Simulation summary

β-gallium oxide, Be_Ga-Sn_Ga complex, charge +1, spin 1/2, on the Ga site with 4 O at a mean 1.84 Å and the Ga site with 6 O at a mean 2.00 Å, about Cs symmetry, nucleus: Be with 3 O at 1.59 to 1.67 Å, part of the defect, 1.95 Å from the atom with the most spin by HSE06 -> isotropic ⁹Be hyperfine coupling a 2.33 MHz, axial ⁹Be hyperfine coupling b (A∥ = a + 2b) -1.07 MHz, quadrupole coupling eQVzz/h of ⁹Be 1.24 MHz, field-gradient asymmetry η 0.44, net spin on the atom (in its Voronoi cell) -0.006 electrons, net s spin on the atom (in its PAW sphere) -0.002 electrons
4H-SiC (P63mc), Be on C's site, 4H polytype, charge +1, spin 3/2, on the quasi-cubic site of C, about C3v symmetry, nucleus: Be with 4 Si at 2.10 to 2.11 Å, part of the defect and with the most spin by r²SCAN on HSE06 geometries (remark: this charge is never the stable one) -> isotropic ⁹Be hyperfine coupling a -6.77 MHz, axial ⁹Be hyperfine coupling b (A∥ = a + 2b) -0.08 MHz, quadrupole coupling eQVzz/h of ⁹Be 0.03 MHz, net spin on the atom (in its Voronoi cell) 0.958 electrons